Formula & Symmetry & Case & Method & Remark & Result \\
\hline
β-Si3N4(0001) with 6.0 OH and 6.0 NH per nm² & - & band of the bend of OH bonded to Si (4 modes per cell) at the reacting site before the step O-H* + Hf(NMe2)4 → O-Hf(NMe2)3* + HNMe2, 1.5 nm² cell & rev-vdW-DF2 & not checked against measurements & infrared intensity (per cell, field normal to the surface) 98 km/mol \\
Zn2SnO4 (P4122) with Zr on 12.5% of the Zn sites (3.1×10²¹ cm⁻³) & - & periodic array of neutral dopants, site beside 4 O, at the undoped r2SCAN lattice, site symmetry 1, no spin-orbit coupling & TASK on r²SCAN geometries & not checked against measurements; the host is distorted throughout the cell; another form is close in energy, and other methods may prefer it; one dopant per cell can't show mixed charge states & number of free carriers per dopant in the host's bands 0.00 \\
hexagonal titanium aluminum nitride Ti2AlN & P6_3/mmc, hexagonal & interstitial vanadium atom & PBEsol on r²SCAN geometries & not checked against measurements & solution energy (against bulk V) 3.32 eV \\
(110) facet of CuCl & - & ligand transfer Cl* + HI → I* + HCl, which hands I to a top Cu atom (originally bonded to 3 Cl), surface unit cell of 1.60 nm² & r²SCAN+rVV10 & the whole slab distorted, so it may not be the real surface & zero-point correction to the activation barrier (from the adsorbed state) -0.03 eV; zero-point correction to the transition-state energy (relative to the separated reactants) 0.01 eV; zero-point correction to the adsorption energy before reaction 0.03 eV; zero-point correction to the reaction energy (from the separated reactants to the separated products) 0.02 eV \\